Computed values

When PtNi2Te3SeS2 in P1 is calculated with SOGGA11 (remark: doubtful: it includes the strain energy of another functional's geometry), the energy of mixing from PtNi2Te3Se3 and PtNi2Te3S3 in the R3 structure is 5.918 meV/atom.
When triclinic Ni2PtTe3Se2S in P1 is calculated with vdW-DF-cx (remark: doubtful: it includes the strain energy of another functional's geometry), the energy of mixing from PtNi2Te3Se3 and PtNi2Te3S3 in the R3 structure is 2.381 meV/atom.